BAlN2 (P-4m2), -1.5% biaxial strain parallel to (001) by PET-OMAD-S (machine-learned potential) -> strain energy 5.627 meV/atom, mean in-plane stress σ∥ (positive = tensile) -7.703 GPa
LiZnP (lithium zinc phosphide) (F-43m), +1% [001] uniaxial strain by DFT-LDA -> strain energy 0.554 meV/atom, uniaxial stress (tension positive) 1.218 GPa
ScSn2BiO6 (Imm2), -3% biaxial strain in the (001) plane by PET-OMat-S+D3(BJ) (machine-learned potential) -> strain energy 17.34 meV/atom, mean in-plane stress σ∥ (positive = tensile) -6.024 GPa
Na2TaBiO6 (P4/mmm), +2% [100] uniaxial strain by DFT (PBEsol) -> strain energy 5.480 meV/atom, uniaxial stress (tension positive) 6.042 GPa
CoAgCu3 (I4mm), +1.6% biaxial strain in the (001) plane by EAM (force field) -> strain energy 1.435 meV/atom, mean in-plane stress σ∥ (positive = tensile) 1.017 GPa
rock-salt lead monotelluride (Fm-3m), -1.2% [001] uniaxial strain by DFT (PBEsol) -> strain energy 2.081 meV/atom, uniaxial stress (tension positive) -1.647 GPa
HfTiZr2O8 (I-42m), +0.75% biaxial strain parallel to (001) by PET-OMat-S (machine-learned potential) -> strain energy 1.841 meV/atom, mean in-plane stress σ∥ (positive = tensile) 3.462 GPa
Cs4Au6S5 (P31m), +1.5% [0001] uniaxial strain by DFT (PBEsol) -> strain energy 0.166 meV/atom, uniaxial stress (tension positive) 0.110 GPa
Ruddlesden–Popper Sr3V2O7 (I4/mmm), -2% [001] uniaxial strain by PET-OMAD-S (machine-learned potential) -> strain energy 3.444 meV/atom, uniaxial stress (tension positive) -4.803 GPa
Cu2TlSe2 (I4/mmm), +2.4% biaxial strain in the (100) plane, other dimensions held by PET-MAD-S 1.6 (machine-learned potential) -> strain energy 6.392 meV/atom, mean in-plane stress σ∥ (positive = tensile) 1.906 GPa
InTe (indium(II) telluride) (P63/mmc), +0.75% [11-20] uniaxial strain by PBE+D3(BJ) -> strain energy 0.267 meV/atom, uniaxial stress (tension positive) 0.323 GPa
AlGa3O6 (R3), -1.5% biaxial strain in the (0001) plane by PET-OMat-S (machine-learned potential) -> strain energy 6.350 meV/atom, mean in-plane stress σ∥ (positive = tensile) -6.972 GPa